DFT results

Compound	Functional	Remark	Result
a single Ag adatom on Mo(211)	r2SCAN+rVV10	the slab's magnetism may be an artefact	shortest adatom–Mo bond length at the saddle point of the hop with the lowest activation energy 2.76 Å; elevation above the unadsorbed surface's outermost atom at the activated state of the easiest hop 1.56 Å; Bader charge at the transition state of the lowest-barrier hop -0.29 e; Hirshfeld spin moment (absolute value) of the diffusing adatom at the top of the lowest hopping barrier 0.01 Bohr magnetons
a single W adatom on one layer of pseudomorphic Mo on Ta(110)	r2SCAN+rVV10	the added element's arrangement is assumed	shortest interatomic distance to Mo at the equilibrium adsorption site (lowest in energy) 2.35 Å; h_ad at the global-minimum site (zero at the clean surface's outermost atom) 1.69 Å; Bader charge in the ground-state adsorption site -0.26 e; absolute Hirshfeld spin moment of the adatom at its most stable site 0.00 Bohr magnetons